Calculations on the band of the umbrella of SiH3 bonded to Si (mixed with the umbrella of SiH3 bonded to Ge; one mode per cell) at the reacting site after the step Si2H6(g) → SiH3* + SiH3* (at two bonded surface atoms (bare Si and bare Ge)) on Si(110) with adsorbed H covering the rest of the surface (in-plane cell area of 1.3 nm²) with DFT (PBEsol) (remark: not checked against measurements; the product may have lower forms; rough, from few k-points) yield an infrared intensity (per cell, summed over both in-plane directions) of 3.8 km/mol.

With B2GP-PLYP-D3(BJ)//ωB97X-D3(BJ), we obtain for the gas-phase dissociative ionization e⁻ + Ti(OMe)4(NHMe2) → Ti(OMe)3(NHMe2)⁺ + OCH3 + 2 e⁻ (remark: not checked against measurements) a thermochemical threshold energy at 0 K of 8.56 eV.

Calculations on aqueous Ti-O scission with F⁻ as the etching species (Ti(OH)F2-OTi(OH)3 cluster for TiO2) (3 extra explicit H2O, [etchant] = 1 M, incoming ligand coordinates to the metal first) with PBE0-D3(BJ)/SMD//B3LYP-D4 (remark: this method missed its lab check; the change with temperature is unreliable; the metal has fewer neighbors than in many solids, so may react far more easily than its film; the metal may hold too few waters; ωB97M-V's barriers on metals are below measured ones; forms with a further bridge, which can be much lower, were left out) yield a log10 of the Eyring rate per bond in s⁻¹ (80 °C, 1 mol/L of etchant) of 8.2.

Calculations on the reaction O-H* + ZnCl2 → O-ZnCl* + HCl (first ligand exchange) on hydroxylated monoclinic HfO2(-111), with 2.3 terminal OH and 2.3 bridging OH per nm² (1.31 nm² cell) with r2SCAN+rVV10 (remark: this method missed its lab check on barriers; the path ends above the lowest product, and the step's own rise may be far lower) yield an overall barrier (largest rise from any state to a later one, desorption included) of 2.94 eV.

With PBEsol on rescaled r2SCAN geometries, we obtain for an excess fluorine atom in a-TaC (averaged over supercells, no ZPE correction) (remark: not checked against measurements; an unconverged hop may be higher; leaves out a cell with no converged saddle; for H in metallic glasses such barriers are mostly above the measured ones; a learned potential made the glass) an activation energy of permeation (per atom, from F2 gas) of -0.38 eV.

Calculations on solute Ag atoms in AlSc (Pm-3m) (chemical-potential range limited by precipitation of the pure elements or by vacancies forming spontaneously, without other compounds as competing phases) with PBEsol on r2SCAN geometries (remark: the same calculation in r2SCAN missed its lab check; this route is in doubt) yield an equilibrium activation energy of diffusion by Sc vacancies, from its most stable site (Sc-rich) of 4.21 eV, an equilibrium activation energy of diffusion by Al vacancies, from its most stable site (Sc-rich) of 3.14 eV, an equilibrium activation energy of diffusion by Sc vacancies, from its most stable site (Al-rich) of 1.91 eV and an equilibrium activation energy of diffusion by Al vacancies, from its most stable site (Al-rich) of 4.56 eV.

Calculations on a defect pair of a missing aluminum atom and interstitial hydrogen (V_Al–H_i) in theta-Al2O3 (charge +1, spin 3/2, on the Al site with 4 O at a mean 1.77 Å, about Cs symmetry, nucleus: Al with 4 O at 1.75 to 1.80 Å, 3.38 Å from the atom with the most spin, mean of 2 alike) with PBEsol on HSE06 geometries (remark: the isotropic part lacks core polarization) yield an isotropic ²⁷Al hyperfine coupling a of -4.11 MHz and an axial ²⁷Al hyperfine coupling b (A∥ = a + 2b) of 0.23 MHz.

Calculations on the gas-phase dissociation MgCp(vinyl)⁺ → MgCp⁺ + C2H3 with ωB97M-V//ωB97X-D3(BJ) (remark: not checked against measurements) yield a dissociation energy at 0 K of 1.41 eV.

With RPBE on rescaled r2SCAN geometries, we obtain for an unsupported nanowire of diameter 1.46 nm with its axis along [110], made of Al2Pt (Fm-3m) (Al27Pt14 per period, 41 atoms in total) (remark: this method missed its lab check on elements' work functions) a work function of 4.13 eV.

Calculations on substitutional tin on the phosphorus site (SnP) in zinc-blende GaP (F-43m) (charge 0, spin 1/2, about C1 symmetry, nucleus: P with 4 Ga at 2.35 to 2.37 Å, 3.84 Å from the atom with the most spin) with hybrid DFT (HSE06) (remark: the isotropic part lacks core polarization) yield a principal ³¹P hyperfine value (smallest in size) of 17.8 MHz, a principal ³¹P hyperfine value (middle in size) of 18.8 MHz and a principal ³¹P hyperfine value (largest in size) of 66.6 MHz.

With binary-encounter-Bethe (BEB) theory on Hartree-Fock orbitals with an ωB97M-V threshold, we obtain for gaseous PbOF2 (name: difluorooxolead) (remark: not checked against measurements; too low, as an outer core shell is left out) an electron-impact ionization rate coefficient (Maxwellian electrons, kT = 2 eV) of 8.3e-17 m³/s, an electron-impact ionization rate coefficient (Maxwellian electrons, kT = 3 eV) of 8e-16 m³/s, an electron-impact ionization rate coefficient (Maxwellian electrons, kT = 5 eV) of 6.1e-15 m³/s and an electron-impact ionization rate coefficient (Maxwellian electrons, kT = 10 eV) of 3.7e-14 m³/s.

Calculations on rhodium diffusion by exchange with a vacancy in Ru (P6_3/mmc) (substituting for Ru, as a complex with a vacant Ru site) with DFT (r2SCAN) yield a Bader charge of Rh (in the lowest state) of -0.23 e, a magnetic moment of Rh (in the lowest state) of 0 μB, a relaxation volume (in the lowest state) of -4.0 Å³ and a shortest Rh-Ru distance (in the lowest state) of 2.64 Å.

Calculations on CH3CH2I* on CH2CHCH2-precovered Rh(111), 3.0 CH2CHCH2 nm⁻² (in-plane cell area 1.01 nm²) with optB88-vdW//rev-vdW-DF2 (remark: the same calculation in rev-vdW-DF2 missed its lab check on clean surfaces) yield an adsorption energy (negative if bound) of -1.00 eV and a change in adsorption energy from the clean surface (positive if weaker) of 0.32 eV.

Calculations on gold diffusion by exchange with a vacancy in AlOs (Pm-3m) (substituting for Os, as a complex with a vacant Os site) with DFT (r2SCAN) (remark: not checked against measurements) yield a solute-vacancy binding energy (positive if they attract) of 0.28 eV.

With r2SCAN+rVV10, we obtain for the band of the symmetric W-C stretch of C bonded to Mo, O and three W (mixed with the skeletal bend at C bonded to Mo, O and three W; the lower in wavenumber of 2 such; one mode per cell) at the reacting site after the step Mo(CO)6 → Mo(CO)5* + CO* on bare W(110) (1.1 nm² cell) (remark: not checked against measurements; the product may have lower forms) an infrared intensity (per cell, field normal to the surface) of 8.9 km/mol.

Calculations on the reaction Si2H6* → 2 SiH3* on Si-terminated MnP-type RhSi(011) (axes b < a < c) precovered with 4.4 PF3 per nm² (1.58 nm² cell) with rev-vdW-DF2 (remark: not checked against measurements; an adsorbed state may be short-lived) yield a reaction energy (each species adsorbed separately) of -0.60 eV.

Calculations on the reaction of Sc(OH)2(H2O)–NHSc(OH)2(H2O) (model compound for ScN) with HF and the H3O⁺ ion that cleaves the Sc–N linkage in water (3 extra explicit H2O, [preassociated etchant] = 1 M, via initial coordination of the entering group to the metal) with PBE0-D3(BJ)/SMD//B3LYP-D4 (remark: this method missed its lab check; includes the metal's uptake of water; the metal may hold too few waters; forms with a further bridge, which can be much lower, were left out) yield a Gibbs energy of the first transition state relative to the separated reactants (Sc-F forms, 25 °C) of -118.2 kJ/mol, a Gibbs energy of the second transition state relative to the separated reactants (Sc-N breaks and H transfer, 25 °C) of -130.5 kJ/mol and a Gibbs energy of the product complex relative to the separated reactants (25 °C) of -237.5 kJ/mol.

Calculations on the aqueous cleavage of the Si-C bond of Si(OH)3-CH2F (a cluster model of a low-k film, as made or after a plasma) by HF2⁻ (3 further explicit waters, etchant at 1 mol/L, associative path) with r2SCAN-D4/SMD//B3LYP-D4 (remark: this method missed its lab check; B3LYP-D4 and ωB97M-V disagree, so the saddle may be misplaced) yield a Gibbs energy barrier at 25 °C (largest rise from the reactants or any minimum reached first) of 119.7 kJ/mol and a log10 of the Eyring rate per bond in s⁻¹ (25 °C, 1 mol/L of etchant) of -8.2.

Calculations on a Zn atom (neighbours O at 1.89, 1.92 and 2.05 Å; nearest metal Ga at 2.87 Å; 2.05 Å from the defect) at an O vacancy with one H 2.5 Å away (charge 0; as H on metal; the missing O was bonded to 1 In, 1 Ga and 2 Zn; the metals nearest to the vacant site are Ga at 1.8 Å, Zn at 2.1 Å, In at 2.4 Å, Zn at 2.5 Å and Ga at 3.3 Å) in non-crystalline In–Ga–Zn oxide with [In]:[Ga]:[Zn] = 1:1:4 with LAK on r2SCAN geometries (remark: not checked against measurements; a learned potential made the glass; the isotropic part lacks core polarization; this form is never the stable one in HSE06) yield an isotropic ⁶⁷Zn hyperfine coupling of 46.7 MHz, a principal ⁶⁷Zn hyperfine value (smallest in size) of 36.8 MHz, a principal ⁶⁷Zn hyperfine value (middle in size) of 41.3 MHz and a principal ⁶⁷Zn hyperfine value (largest in size) of 62.1 MHz.

With DFT (r2SCAN), we obtain for an O atom (bonded to 2 In and 1 Zn; 3.43 Å from the defect) at an O vacancy holding two H (charge 0; as two H on metals; the missing O was bonded to 1 Ga and 3 Zn; nearest metals Zn at 1.9 Å, Zn at 2.0 Å, Zn at 2.5 Å, Ga at 3.2 Å and Zn at 3.3 Å) in non-crystalline In–Ga–Zn oxide with [In]:[Ga]:[Zn] = 2:1:3 (remark: not checked against measurements; a learned potential made the glass; with the core hole its sign may differ) an initial-state O 1s binding-energy shift (relative to its element's mean in the defect-free film) of -0.26 eV and an initial-state O 1s binding-energy shift (relative to the same atom without the defect) of 0.23 eV.

With LAK on r2SCAN geometries, we obtain for an In atom (bonded to 5 O; 2.61 Å from the defect) at interstitial H (charge +1; as a hydroxyl; nearest metals Zn at 2.4 Å, In at 2.6 Å, In at 2.8 Å, In at 2.8 Å and In at 3.4 Å) in amorphous oxide of In and Zn in the atomic ratio 2:1 (remark: such values missed their lab check, which had only other elements; a learned potential made the glass; includes a lasting rearrangement of the glass) a quadrupole coupling C_Q of ¹¹⁵In of 258 MHz.

Calculations on a Ga atom (neighbours O at 1.83, 1.86 and 1.91 Å; H at 1.53 Å; nearest metal In at 3.01 Å; 1.53 Å from the defect) at an O vacancy holding two H (charge 0; as two H on metals; the missing O was bonded to 2 In and 2 Ga; nearest metals In at 1.9 Å, Ga at 2.1 Å, In at 2.1 Å, Ga at 2.9 Å and Ga at 3.4 Å) in amorphous In-Ga oxide (In:Ga = 2:1) with LAK ΔSCF on r2SCAN geometries (remark: not checked against measurements; a learned potential made the glass; includes a lasting rearrangement of the glass) yield a core-level Ga 2p binding-energy shift (relative to its element's mean in the defect-free film) of -0.40 eV.

Calculations on the reaction La(OiPr)2* + F* + iPrOH(g) → La(OiPr)3* + HF(g) at a top La atom (originally bonded to 9 F) on (0001) LaF3 (surface area of 1.33 nm² per cell) with HSE06-D3(BJ)//r2SCAN+rVV10 (remark: not checked against measurements) yield a reaction energy of the ligand's uptake of 0.34 eV.

Calculations on randomly distributed Ir_Ti substitutional defects in TiSi2 (Fddd) (defect-to-lattice-site ratio 11.9:100, corresponding to 36% of the titanium positions) with DFT (PBEsol) (remark: a cell changed shape, which a film might not allow) yield a density of states at the Fermi level of 0.34 states/(eV atom).

With ωB97M-V//r2SCAN+rVV10, we obtain for Sn(NMe2)4 adsorbed on bare In0.5Ga0.5As(110) (coverage 0.51 per nm², intact) (remark: the same calculation in r2SCAN+rVV10 missed its lab check; partly dissociated, with a bond stretched by over 18%; the alloy is an ordered stand-in) an adsorption energy (negative if bound) of -2.24 eV.

Calculations on an O atom (bonded to 4 Zn at 1.88 to 1.98 Å) in amorphous In-Zn oxide (In:Zn = 1:3) (defect-free, quenched sample 6) with DFT (r2SCAN) (remark: such values missed their lab check; a learned potential made the glass) yield a quadrupole coupling C_Q of ¹⁷O of 1.09 MHz and a field-gradient asymmetry η of 0.83.

Calculations on dissolved K in Ag (Fm-3m) with PBEsol on r2SCAN geometries (remark: the same calculation in r2SCAN missed its lab check on differences between solutes) yield an equilibrium activation energy of diffusion by vacancies, from its most stable site of 1.29 eV.

With HSE06-D3(BJ)//r2SCAN+rVV10, we obtain for the reaction N-H* + Sn(tBu)(NMe2)3 → N-Sn(tBu)(NMe2)2* + HNMe2 (first ligand exchange) on NH2/NH-terminated β-Si3N4(0001) (6.0 and 6.0 nm⁻², respectively) (in-plane supercell area of 1.50 nm²) (remark: not checked against measurements; includes a rearrangement after desorption) a desorption energy of the gaseous product of -0.84 eV.

With HSE06 on r2SCAN geometries, we obtain for the 18 Ga atoms in amorphous oxide of In and Ga in the atomic ratio 3:1 (undefected host, quenched structure no. 6) (remark: such values missed their lab check; a learned potential made the glass) a mean size of the quadrupole coupling C_Q of ⁷¹Ga (over all) of 15.7 MHz, a mean size of the quadrupole coupling C_Q of ⁷¹Ga (over the 10 bonded to 4 O) of 16.3 MHz and a mean size of the quadrupole coupling C_Q of ⁷¹Ga (over the 6 bonded to 5 O) of 15.6 MHz.

Calculations on layered hexagonal (held flat) GaN with Mg on 8.33% of the cation sites and Ta on 4.17% of the cation sites (stress-free, one quasi-random Ga42Mg4Ta2N48 cell) with r2SCAN+rVV10 yield a mean Bader charge of Ga of 1.70 e, a mean Bader charge of Mg of 1.71 e, a mean Bader charge of Ta of 2.55 e and a mean Bader charge of N of -1.74 e.

Calculations on an O atom (bonded to 1 Ga and 2 Zn; 3.76 Å from the defect) at interstitial H (charge +1; as a hydroxyl; nearest metals Zn at 2.5 Å, Zn at 2.5 Å, Ga at 2.7 Å, Zn at 2.9 Å and Zn at 3.3 Å) in amorphous oxide of Ga and Zn in the atomic ratio 1:5 with LAK on r2SCAN geometries (remark: such values missed their lab check; a learned potential made the glass) yield a quadrupole coupling C_Q of ¹⁷O of 4.18 MHz.

Calculations on an O atom (bonded to 3 Ga; 3.13 Å from the defect) at interstitial H (charge -1; as a hydroxyl; nearest metals Zn at 2.7 Å, In at 2.7 Å, In at 3.1 Å, Zn at 3.2 Å and Ga at 3.3 Å) in non-crystalline In–Ga–Zn oxide with [In]:[Ga]:[Zn] = 1:4:1 with LAK on r2SCAN geometries (remark: such values missed their lab check; a learned potential made the glass; metals trap two of the electrons, and in HSE06 such forms are almost never as stable as charge +1) yield a quadrupole coupling C_Q of ¹⁷O of 5.16 MHz.